First-principles data

Calculations on ordered Mg0.5Zn0.5O (P3m1) (+2% biaxial strain in the (0001) plane) with PET-OMAD-S (machine-learned potential) yield an energy relative to the unstrained cell of 5.159 meV/atom and a mean in-plane stress, positive in tension of 3.285 GPa.
With SevenNet-0 (machine-learned potential), we obtain for Ti2WHfO8 (Pm) (+0.5% biaxial strain in the (001) plane) an energy relative to the unstrained cell of 0.378 meV/atom and a mean in-plane stress, positive in tension of 1.036 GPa.
With PBE, we obtain for half-Heusler TiCoSb (F-43m) (-1.2% biaxial strain in the (111) plane) an energy relative to the unstrained cell of 4.105 meV/atom and a mean in-plane stress, positive in tension of -3.084 GPa.
With PBE, we obtain for ZnBa2Sb2 (Ibam) (+0.5% biaxial strain in the (001) plane) an energy relative to the unstrained cell of 0.449 meV/atom and a mean in-plane stress, positive in tension of 0.394 GPa.
Calculations on In2TeS (Fmmm) (+0.8% biaxial strain in the (001) plane) with r²SCAN yield an energy relative to the unstrained cell of 0.619 meV/atom and a mean in-plane stress, positive in tension of 0.439 GPa.
Calculations on VZrC2 (R-3m) (-1.2% uniaxial strain along [11-20]) with PET-OMAD-S (machine-learned potential) yield an energy relative to the unstrained cell of 1.884 meV/atom and a uniaxial stress, positive in tension of -4.806 GPa.
Calculations on B1 indium mononitride (-0.75% biaxial strain in the (001) plane) with MS2 yield an energy relative to the unstrained cell of 2.194 meV/atom and a mean in-plane stress, positive in tension of -3.200 GPa.
Calculations on ordered W0.5Mo0.5O3 (P4mm) (+1% biaxial strain in the (001) plane) with MACE-MPA-0 (machine-learned potential) yield an energy relative to the unstrained cell of 3.327 meV/atom and a mean in-plane stress, positive in tension of 3.729 GPa.
Calculations on Re2YSiC (Cmcm) (-1% biaxial strain in the (001) plane) with PET-OMat-S (machine-learned potential) yield an energy relative to the unstrained cell of 3.310 meV/atom and a mean in-plane stress, positive in tension of -3.516 GPa.
Calculations on silver indium tungsten oxide (P2/c) (-0.8% biaxial strain in the (001) plane) with r²SCAN yield an energy relative to the unstrained cell of 1.051 meV/atom and a mean in-plane stress, positive in tension of -1.436 GPa.
With PBEsol, we obtain for Ba2F2ClI (P4mm) (+1% uniaxial strain along [110]) an energy relative to the unstrained cell of 0.363 meV/atom and a uniaxial stress, positive in tension of 0.436 GPa.
With PBE, we obtain for ordered Si0.125Ge0.875 (Pmm2) (+1% biaxial strain in the (001) plane) an energy relative to the unstrained cell of 2.186 meV/atom and a mean in-plane stress, positive in tension of 1.476 GPa.